Computed values

We ran DFT-r2SCAN on MgIn₂Se₂Te₂ [C2] (-3.6% equibiaxial strain in (001)) and found that its directional harmonic mean hole mass ⟨1/mh*⟩⁻¹ is 0.281 m0, its elastic strain energy is 17.49 meV per atom and its average of the two in-plane principal stresses (tension taken as positive) is -2.435 GPa.

When Cd₂HgZnS₄ [Pm] (-3% equibiaxial strain in (001)) is calculated with GLLB-SC, the directional harmonic mean hole mass ⟨1/mh*⟩⁻¹ is 0.405 m0.